First-principles data

Within HSE06-D3(BJ)//r2SCAN+rVV10, the etch step (*Si)CH3 + *Si-H → *Si-*Si + CH4(g) (CH4 leaving, with a neighbour's H; once the site has reacted with 2 H2) on H-covered 4H-SiC(000$\bar{1}$) with one adatom bound to each topmost C (0.98 nm² slab model) (remark: may include the relief of strain in an etched pit; on the hexagonally stacked one of this polytype's two terraces; other bonds change too) is found to have a theoretical band gap E$_{g}$ of the thin slab after reaction (surface states included, any gas-phase product removed) of 3.03 eV, an E$_{HOMO}$ − E$_{vac}$ of the slab (after the step, any gaseous product desorbed) of -4.13 eV and a lowest unoccupied energy level of the slab relative to vacuum after the reaction step and removal of any gaseous product of -1.11 eV.